Simulation summary

compound & system & theory & remark & C_Q(¹⁷O) [MHz] & η_Q \\
\hline
a-InGaZnO4 at a low density of 5.24 g/cm³ & O atom (bonded to 2 In and 1 Zn; 2.79 Å from the defect) at an O vacancy holding one H (charge -1; as H on metal; the missing O was bonded to 1 In, 2 Ga and 1 Zn; nearest metals Zn at 1.6 Å, In at 2.0 Å, Ga at 2.3 Å, In at 3.2 Å and Ga at 3.4 Å) & r²SCAN & such values missed their lab check; a learned potential made the glass; it may ionize in a larger cell; metals trap two of the electrons, and in HSE06 such forms are almost never as stable as charge +1 & 4.39 & 0.69 \\